Simulation summary

the reaction Cu(dmap)2(g) + [AlCl3]2(g) + 3 H2(g) → CuAl2(s) + Hdmap(g) + CH3N(CH3)CH2C(CH3)O(g) + 6 HCl(g) (Hdmap: 1-dimethylamino-2-propanol, dmap: 1-dimethylamino-2-propoxide) was studied in optB88-vdW//rev-vdW-DF2 (remark: this method missed its lab check, putting depositions too far uphill), where its ΔE_elec of reaction equals 6.89 eV, its Gibbs free energy of reaction at 200 °C and 1 bar partial pressure of each gas equals 4.30 eV, its Gibbs free energy of reaction at 300 °C and 1 bar partial pressure of each gas equals 3.78 eV and its Gibbs free energy of reaction at 400 °C and 1 bar partial pressure of each gas equals 3.26 eV.